PBE0-D3(BJ)//ωB97X-D3(BJ) gives gaseous Co(tBu-dad)2 (name: bis(1,4-di-tert-butyl-1,4-diazabutadiene)cobalt) (remark: the quartet is spin-contaminated, so the true gap may differ much) an electronic energy of the quartet relative to the doublet of 0.29 eV.